Calculated properties

r²SCAN + SOC gives tetragonal Ir6MnTi (P4/mmm, No. 123) an orbital contribution to the Mn magnetic moment with spins oriented along the c axis of 0.069 μB.
DFT-r2SCAN predicts that BaCaMnTe3 (Pnma) has a Neel temperature of 26 K.
r²SCAN + SOC predicts that orthorhombic GaMnSr2O5 (Fmmm, No. 69) has a m_orb(Mn) for M ∥ b of -0.002 μB.
DFT-r2SCAN gives the 193Ir Mössbauer spectrum of orthorhombic IrRh14Ni (Amm2, No. 38) a QS(Ir) of -0.16 mm/s.
DFT-r2SCAN gives the 193Ir Mössbauer spectrum of tetragonal IrRhTaMg (I-4m2, No. 119) a QS(Ir) of 0.72 mm/s, a main component Vzz of the EFG tensor at Ir of 4.64 ×10²¹ V/m² and a η of the EFG at Ir of 0.00.
GW (G0W0 from r²SCAN) predicts that tetragonal GaHg2AgS4 (I-42m, No. 121) has a computed minimum direct energy gap of 1.29 eV, a bandgap calculated with spin–orbit coupling (SOC) of 1.27 eV and a computed Eg^dir (with SOC) of 1.27 eV.
r²SCAN + SOC predicts that rhombohedral SnCr2MgSe6 (R3, No. 146) has a magnetic anisotropy constant K of -0.021 MJ/m³ and a MCA energy of -0.015 meV per magnetic atom.
r²SCAN+rVV10 gives orthorhombic GeAsSe (Pnna, No. 52) a root-mean-square displacement of germanium atoms along a at 298 K of 0.095 Å, an RMS atomic displacement (Ge, b axis, 298 K) of 0.097 Å, a Ge c-axis RMS displacement at 298 K of 0.131 Å, a root-mean-square displacement of arsenic atoms along a at 298 K of 0.103 Å, an RMS atomic displacement (As, b axis, 298 K) of 0.106 Å and an As c-axis RMS displacement at 298 K of 0.123 Å.
r²SCAN + SOC gives hexagonal SnFe3Hf2 (P6_3/mmc, No. 194) an orbital contribution to the Hf magnetic moment with spins oriented along the c axis of -0.040 μB and a Hf orbital moment for magnetization along the a axis of -0.039 μB.
DFT-r2SCAN predicts that tetragonal AuCu2 (I4/mmm, No. 139) has a main component Vzz of the EFG tensor at Au of -7.62 ×10²¹ V/m² and a η of the EFG at Au of 0.00.
r²SCAN+rVV10 gives Pm-3m LaZn(111) on Pbcn W2C(010) an ideal work of separation of 3.71 J m-2, a closest atomic contact across the interface of 2.14 Å and a work function difference (LaZn minus W2C) of -1.00 eV.
r²SCAN + SOC gives rhombohedral Ni7Th2 (R-3m, No. 166) a magnetic anisotropy constant K of -0.085 MJ/m³ and a MCA energy of -0.020 meV per magnetic atom.
DFT-r2SCAN predicts that monoclinic Ga4InAu (C2/m, No. 12) has a main component Vzz of the EFG tensor at Au of -13.6 ×10²¹ V/m², a η of the EFG at Au of 0.26, a magnitude of e²qQ/h at the Au site of 180 MHz and a maximum gold nuclear quadrupole resonance (NQR) frequency of 91.1 MHz.
DFT-r2SCAN predicts that the 197Au Mössbauer spectrum of tetragonal AuPd5Sr8 (I-4, No. 82) has a QS(Au) of -1.00 mm/s, a main component Vzz of the EFG tensor at Au of -9.46 ×10²¹ V/m² and a η of the EFG at Au of 0.00.
HSE06 + SOC gives orthorhombic perovskite barium plumbate a Seebeck coefficient Sa of the undoped material at 300 K of -74 μV/K, a Seebeck coefficient Sa of the undoped material at 600 K of -64 μV/K, a Seebeck coefficient Sa of the undoped material at 900 K of -60 μV/K, a Sb (undoped, 300 K) of -639 μV/K, a Sb (undoped, 600 K) of -213 μV/K and a Sb (undoped, 900 K) of -128 μV/K.
r²SCAN + SOC gives tetragonal Rh2VSr (P4/mmm, No. 123) an orbital contribution to the Sr magnetic moment with spins oriented along the c axis of -0.001 μB, an orbital contribution to the V magnetic moment with spins oriented along the c axis of -0.022 μB, an orbital contribution to the Rh magnetic moment with spins oriented along the c axis of 0.011 μB, a Sr orbital moment for magnetization along the a axis of -0.002 μB and a V orbital moment for magnetization along the a axis of 0.012 μB.
DFT-r2SCAN predicts that rhombohedral Au3LaF12 (R-3c, No. 167) has a magnitude of e²qQ/h at the Au site of 257 MHz and a maximum gold nuclear quadrupole resonance (NQR) frequency of 129 MHz.
DFT-r2SCAN predicts that the 197Au Mössbauer spectrum of Au4BiSb (F-43m) has a QS(Au) of -2.96 mm/s, a main component Vzz of the EFG tensor at Au of -27.9 ×10²¹ V/m² and a η of the EFG at Au of 0.00.
r²SCAN + SOC predicts that monoclinic Pt2CoSc8 (C2/m, No. 12) has an orbital moment of Co with magnetisation in the [0.06 0 1] direction of 0.046 μB.
DFT-r2SCAN predicts that the 193Ir Mössbauer spectrum of tetragonal IrFe2W (P4/mmm, No. 123) has a QS(Ir) of 1.70 mm/s, a main component Vzz of the EFG tensor at Ir of 11.0 ×10²¹ V/m² and a η of the EFG at Ir of 0.00.
r²SCAN + SOC gives orthorhombic ScSbTe3 (Pnma, No. 62) (remark: The undoped crystal's own electrons and holes change the coefficient by 10 μV/K or more up to 10¹⁸ per cm³ at 600 K and up to 10¹⁹ at 900 K, and the second set's often at heavier doping and lower temperature too. Those values hang on the gap, and on giving electrons and holes the same relaxation time. r2SCAN usually makes a gap too narrow. HSE06 gives these bands a gap of 0.95 eV) an a-axis electrical conductivity per relaxation time σ/τ of the undoped material at 300 K of 1.5e-06 ×10¹⁸ per Ω m s and a ratio of b-axis electrical conductivity to relaxation time at 300 K without doping of 5e-06 ×10¹⁸ per Ω m s.
r²SCAN + SOC gives positive charge carriers (holes) in trigonal CaSr2Se3 (P-3m1, No. 164) a Seebeck coefficient S at T = 300 K and doping concentration 1e+21 cm⁻³ of 35 μV/K.
r²SCAN+rVV10 with HSE06 band edges predicts that a Mn_Si center in monoclinic silicon diselenide (P2_1/c, No. 14) (4e position (0.34, 0.15, 0.72), grown under conditions most conducive to this defect) has a formation energy E_f of the defect with charge +1 for a Fermi level at the top of the valence band of 0.84 eV and a formation energy E_f of the defect with charge 0 for a Fermi level at the top of the valence band of 1.14 eV.
DFT-r2SCAN predicts that tetragonal Sn4AgPd3Ca2 (P-4m2, No. 115) has an elastic modulus c44 of 5.5 GPa.